Simulation summary

r2SCAN+rVV10 gives CdAlSbTe (Pmn21) a bulk modulus of 48 GPa. r2SCAN gives Fe3Pd4 (C2/m) a volume of 13.9 Å³ per atom.